Calculated properties

LAK on r2SCAN geometries gives an O atom (bonded to 1 In, 1 Ga and 2 Zn at 1.86 to 2.43 Å) in amorphous In-Ga-Zn oxide (In:Ga:Zn = 5:1:3) (defect-free, quenched sample 1) (remark: such values missed their lab check; a learned potential made the glass) a ¹⁷O quadrupolar coupling constant C_Q of -2.69 MHz. LAK on r2SCAN geometries gives an O atom (bonded to 4 In; 3.12 Å from the defect) at an O vacancy (charge +2; the missing O was bonded to 3 In and 1 Zn; nearest metals Zn at 1.9 Å, In at 2.3 Å, In at 2.6 Å, In at 2.7 Å and In at 3.2 Å) in amorphous In-Zn oxide (In:Zn = 2:1) (remark: such values missed their lab check; a learned potential made the glass) a ¹⁷O quadrupolar coupling constant C_Q of -1.48 MHz. r2SCAN meta-GGA gives an O atom (bonded to 1 In, 1 Ga and 1 Zn; 3.55 Å from the defect) at interstitial H (charge +1; as a hydroxyl; nearest metals Zn at 2.4 Å, Zn at 2.4 Å, In at 2.7 Å, In at 3.4 Å and Ga at 3.5 Å) in amorphous In-Ga-Zn oxide (In:Ga:Zn = 2:2:1) (remark: such values missed their lab check; a learned potential made the glass) a ¹⁷O quadrupolar coupling constant C_Q of 3.61 MHz and a quadrupole asymmetry parameter η of 0.88. r2SCAN meta-GGA predicts that an O atom (bonded to 2 In and 1 Zn at 1.93 to 2.06 Å) in a-InGaZnO4 (cooling rate 3 K/ps) (quenched structure 1, no defects) (remark: such values missed their lab check; a learned potential made the glass) has a ¹⁷O quadrupolar coupling constant C_Q of 5.02 MHz and a quadrupole asymmetry parameter η of 0.14. HSE06 on r2SCAN geometries gives an O atom (bonded to 2 In and 1 Zn at 1.95 to 2.18 Å) in amorphous In-Ga-Zn oxide (In:Ga:Zn = 1:1:2) (defect-free, quenched sample 5) (remark: such values missed their lab check; a learned potential made the glass) a ¹⁷O quadrupolar coupling constant C_Q of 5.11 MHz. r2SCAN meta-GGA gives an O atom (bonded to 3 In; 3.11 Å from the defect) at an O vacancy holding two H (charge 0; as two H on metals; the missing O was bonded to 4 In and 1 Zn; nearest metals Zn at 1.7 Å, In at 2.4 Å, In at 2.6 Å, In at 2.7 Å and In at 2.7 Å) in amorphous In-Zn oxide (In:Zn = 5:1) (remark: such values missed their lab check; a learned potential made the glass) a ¹⁷O quadrupolar coupling constant C_Q of 5.85 MHz and a quadrupole asymmetry parameter η of 0.54. HSE06 on r2SCAN geometries predicts that an O atom (bonded to 1 Ga and 2 Zn at 1.85 to 1.98 Å) in amorphous In-Ga-Zn oxide (In:Ga:Zn = 1:1:4) (defect-free, quenched sample 3) (remark: such values missed their lab check; a learned potential made the glass; the sign means little, as η is near 1) has a ¹⁷O quadrupolar coupling constant C_Q of 3.77 MHz. r2SCAN meta-GGA predicts that an O atom (bonded to 2 Ga and 1 Zn at 1.82 to 2.02 Å) in a-In–Ga–Zn–O with cation ratio In:Ga:Zn = 1:2:1 (quenched structure 3, no defects) (remark: such values missed their lab check; a learned potential made the glass) has a ¹⁷O quadrupolar coupling constant C_Q of 4.85 MHz and a quadrupole asymmetry parameter η of 0.89. r2SCAN meta-GGA predicts that an O atom (bonded to 3 In; 3.73 Å from the defect) at an O vacancy holding one H (charge +1; as H on metal; the missing O was bonded to 3 In; nearest metals In at 2.0 Å, In at 2.0 Å, In at 2.2 Å, Ga at 3.5 Å and Zn at 3.7 Å) in a-In–Ga–Zn–O with cation ratio In:Ga:Zn = 3:1:2 (remark: such values missed their lab check; a learned potential made the glass) has a ¹⁷O quadrupolar coupling constant C_Q of 3.98 MHz and a quadrupole asymmetry parameter η of 0.63. r2SCAN meta-GGA gives an O atom (bonded to 2 In and 1 Ga; 3.37 Å from the defect) at an O vacancy holding two H (charge +2; as one H on metal and a hydroxyl; the missing O was bonded to 3 In; nearest metals In at 1.9 Å, In at 2.1 Å, In at 2.3 Å, In at 3.1 Å and Ga at 3.3 Å) in a-In–Ga–Zn–O with cation ratio In:Ga:Zn = 2:1:1 (remark: such values missed their lab check; a learned potential made the glass) a ¹⁷O quadrupolar coupling constant C_Q of 4.40 MHz and a quadrupole asymmetry parameter η of 0.82. LAK on r2SCAN geometries predicts that an O atom (bonded to 4 In at 2.12 to 2.63 Å) in In-Zn-O in the amorphous phase (In:Zn at. ratio 1:3) (quenched structure 3, no defects) (remark: such values missed their lab check; a learned potential made the glass; the sign means little, as η is near 1) has a ¹⁷O quadrupolar coupling constant C_Q of 3.10 MHz. r2SCAN meta-GGA gives an O atom (bonded to 4 In at 2.09 to 2.25 Å) in amorphous In-Ga oxide (In:Ga = 3:1) (defect-free, quenched sample 4) (remark: such values missed their lab check; a learned potential made the glass) a ¹⁷O quadrupolar coupling constant C_Q of -3.16 MHz and a quadrupole asymmetry parameter η of 0.40. HSE06 on r2SCAN geometries predicts that an O atom (bonded to 1 In and 2 Ga; 3.72 Å from the defect) at interstitial H (charge -1; as a hydroxyl; nearest metals Ga at 2.5 Å, In at 2.6 Å, Ga at 2.8 Å, In at 3.2 Å and In at 3.3 Å) in In-Ga-O in the amorphous phase (In:Ga at. ratio 1:1) (remark: such values missed their lab check; a learned potential made the glass; metals trap two of the electrons, and in HSE06 such forms are almost never as stable as charge +1) has a ¹⁷O quadrupolar coupling constant C_Q of 6.09 MHz. HSE06 on r2SCAN geometries predicts that an O atom (bonded to 3 In; 2.73 Å from the defect) at interstitial H (charge -1; as H on metal; nearest metals In at 1.9 Å, In at 2.0 Å, In at 2.9 Å, In at 3.1 Å and In at 3.1 Å) in glassy In2O3 (remark: such values missed their lab check; a learned potential made the glass; usually not the lowest form at this charge) has a ¹⁷O quadrupolar coupling constant C_Q of 3.60 MHz. LAK on r2SCAN geometries gives an O atom (neighbours Ga at 1.96 Å (which has 4 O), Ga at 1.97 Å (5 O), In at 2.43 Å (6 O), In at 2.44 Å (7 O); 2.55 Å from the defect) at interstitial H (charge -1; as H on metal; nearest metals Ga at 1.7 Å, In at 1.9 Å, In at 3.0 Å, Ga at 3.0 Å and In at 3.2 Å) in amorphous In-Ga-Zn oxide (In:Ga:Zn = 2:1:2) (remark: such values missed their lab check; a learned potential made the glass; usually not the lowest form at this charge) a ¹⁷O quadrupolar coupling constant C_Q of -2.85 MHz and a quadrupole asymmetry parameter η of 0.60. r2SCAN meta-GGA predicts that an O atom (bonded to 1 In and 2 Ga; 3.17 Å from the defect) at interstitial H (charge -1; as a hydroxyl; nearest metals Ga at 2.6 Å, Ga at 2.6 Å, In at 2.8 Å, Ga at 3.1 Å and Ga at 3.1 Å) in In-Ga-O in the amorphous phase (In:Ga at. ratio 1:5) (remark: such values missed their lab check; a learned potential made the glass; metals trap two of the electrons, and in HSE06 such forms are almost never as stable as charge +1) has a ¹⁷O quadrupolar coupling constant C_Q of 4.71 MHz and a quadrupole asymmetry parameter η of 0.35. HSE06 on r2SCAN geometries gives an O atom (bonded to 3 In and 1 Ga; 2.89 Å from the defect) at an O vacancy (charge 0; the missing O was bonded to 3 In; nearest metals In at 1.9 Å, In at 1.9 Å, In at 2.0 Å, Ga at 3.5 Å and In at 3.8 Å) in a-In–Ga–Zn–O with cation ratio In:Ga:Zn = 3:1:1 (remark: such values missed their lab check; a learned potential made the glass) a ¹⁷O quadrupolar coupling constant C_Q of 2.53 MHz. LAK on r2SCAN geometries gives an O atom (bonded to 2 In and 1 Ga; to 2 In and 2 Ga without the defect; 2.31 Å from the defect) at an O vacancy holding two H (charge +2; as one H on metal and a hydroxyl; the missing O was bonded to 1 In and 2 Ga; nearest metals Ga at 1.8 Å, In at 2.1 Å, Ga at 2.2 Å, In at 3.3 Å and Ga at 3.6 Å) in amorphous In-Ga oxide (In:Ga = 1:2) (remark: such values missed their lab check; a learned potential made the glass; the structure isn't a minimum in HSE06) a ¹⁷O quadrupolar coupling constant C_Q of 4.82 MHz. LAK on r2SCAN geometries gives an O atom (bonded to 4 In at 2.17 to 2.27 Å) in amorphous In-Ga-Zn oxide (In:Ga:Zn = 10:1:1) (defect-free, quenched sample 4) (remark: such values missed their lab check; a learned potential made the glass) a ¹⁷O quadrupolar coupling constant C_Q of 2.88 MHz. LAK on r2SCAN geometries gives an O atom (bonded to 2 Ga and 2 Zn at 1.86 to 2.13 Å) in amorphous In-Ga-Zn oxide (In:Ga:Zn = 1:3:2) (defect-free, quenched sample 5) (remark: such values missed their lab check; a learned potential made the glass) a ¹⁷O quadrupolar coupling constant C_Q of -2.37 MHz. LAK on r2SCAN geometries gives an O atom (bonded to 2 In, 1 Ga and 1 Zn at 1.84 to 2.27 Å) in a-In–Ga–Zn–O with cation ratio In:Ga:Zn = 5:1:6 (quenched structure 3, no defects) (remark: such values missed their lab check; a learned potential made the glass) a ¹⁷O quadrupolar coupling constant C_Q of 2.39 MHz. LAK on r2SCAN geometries predicts that an O atom (bonded to 2 In and 2 Zn; 3.50 Å from the defect) at interstitial H (charge -1; as a hydroxyl; nearest metals In at 2.3 Å, Zn at 2.4 Å, In at 2.6 Å, In at 2.7 Å and In at 3.4 Å) in a-In–Ga–Zn–O with cation ratio In:Ga:Zn = 4:1:1 (remark: such values missed their lab check; a learned potential made the glass; it may ionize in a larger cell; metals trap two of the electrons, and in HSE06 such forms are almost never as stable as charge +1; includes a lasting rearrangement of the glass) has a ¹⁷O quadrupolar coupling constant C_Q of 1.18 MHz. HSE06 on r2SCAN geometries gives an O atom (bonded to 1 Ga and 2 Zn; 2.68 Å from the defect) at an O vacancy holding one H (charge -1; as H on metal; the missing O was bonded to 2 Ga and 1 Zn; nearest metals Ga at 1.2 Å, Ga at 1.8 Å, Zn at 2.5 Å, Ga at 3.3 Å and Ga at 3.3 Å) in Ga-Zn-O in the amorphous phase (Ga:Zn at. ratio 5:1) (remark: such values missed their lab check; a learned potential made the glass; metals trap two of the electrons, and in HSE06 such forms are almost never as stable as charge +1) a ¹⁷O quadrupolar coupling constant C_Q of 5.72 MHz.